r2SCAN meta-GGA gives KCu4S4 [Imm2] a volume of 18.3 Å^3/atom.
rev-vdW-DF2 gives Tl2GeBr6 [P-3m1] a volume of 30.8 Å^3/atom.